Calculated properties

Calculations on an orthorhombic (Pca2_1) Hf$_{0.5}$Zr$_{0.5}$O$_2$(001) ferroelectric capacitor with N-terminated TiN(111) electrodes at zero bias (ordered alloy slab spanning 8 cation planes, NaCl-structure TiN constrained to the film's in-plane lattice, one domain, abrupt interfaces, 1/2 extra oxygen per outermost cation at the top interface, P referenced to cubic fluorite and pointing away from that interface) with LDA on r2SCAN+rVV10 geometries (remark: not checked against measurements; an electrode reconstructed; an electrode reconstructed in the reference capacitor; includes any change in the interface's reconstruction) yield an oxidation energy of the stoichiometric interface (relative to O$_2$ at 0 K, uncorrected) of -3.47 eV per O added.